Calculated properties

* hexagonal TaN (P-6m2), Ir impurity, rich limits set by the pure elements or spontaneous vacancies, ignoring other compounds: r2SCAN (remark: this method missed its lab check; may not be converged with the cell's size; this route is in doubt) equilibrium activation energy for diffusion by the Ta vacancy mechanism, relative to its most stable site (Ta-rich limit) 5.71 eV, N-rich equilibrium activation enthalpy of diffusion via V_Ta, with its most stable site as the zero of energy 3.05 eV